Simulation summary

CaScSe2 (P4/nmm), (100) surface, 7.9 Å film by r²SCAN -> density of states within about 0.2 eV of the Fermi level 0.429 states/eV per atom
FrTlCl3 (Fm-3m) by r2SCAN+D4 -> formation energy -1.60 eV/atom
Sn5Te7 (P-3m1), In_Sn defect (site 2 of 3), 1 in 15 by rVV10 -> density of states within about 0.4 eV of the Fermi level 0.576 states/eV per atom
layered antiperovskite Li7O2Br3 (I4/mmm), neutral V_O defect, 24-atom cell, from the pure elements by MACE-MPA-0 (machine-learned potential) -> formation energy 6.18 eV
SrMgZnGe2 (I-4m2) by LDA -> density of states within about 0.2 eV of the Fermi level 0.338 states/eV per atom
YAgPd6O8 (Pm-3), neutral O vacancy, 32-atom cell by r²SCAN -> mean outward shift of the defect site's first shell of neighbours -0.165 Å, largest shift of a host atom 0.271 Å
BaAu2SiSe4 (I222), neutral Si_Au defect, 32-atom cell by WC -> net spin moment of the cell 1 μB, largest spin moment on one atom 0.316 μB
H4CoO2Br2 (C2/m) by PBEsol -> lattice constant a 9.023 Å, lattice constant b 8.350 Å, lattice constant c 3.711 Å
TiMo2SiC4 (P3m1) by PET-OMAD-S (machine-learned potential) (remark: doubtful: it relaxed to a cell whose proportions differ from the given one's by over 8%) -> lowest optical phonon at the zone centre (negative if imaginary) 67.04 cm⁻¹
Cu4Al3 (R-3), neutral H_i defect, 28-atom cell by r2SCAN+D3(BJ)-ATM -> density of states within about 0.4 eV of the Fermi level 0.195 states/eV per atom
anti-NiAs-type niobium nitride, B_N defect, 1 in 18 by PET-MAD-S 1.6 (machine-learned potential) -> substitution energy 1.50 eV
CaAs2 (Pnma) by SevenNet-0 (machine-learned potential) -> formation energy -0.76 eV/atom
Ba2ScAsO6 (Fm-3m) by HSE06 -> computed widest gap near the Fermi level 4.641 eV, computed gap between filled and empty levels 4.641 eV
SrAsH (P2_1/m), Si_As defect, 1 in 16 by vdW-DF-cx (remark: doubtful) -> net spin moment of the cell 0.500 μB, largest spin moment on one atom 0.258 μB
CsRbCd2P2 (P-3m1) by mBEEF (remark: doubtful: it includes the strain energy of another functional's geometry) -> formation energy -0.42 eV/atom
Hf4S5SeTe2 (Pm), 2D form, 2 layers by HSE06+D3 (remark: doubtful) -> electron affinity 4.77 eV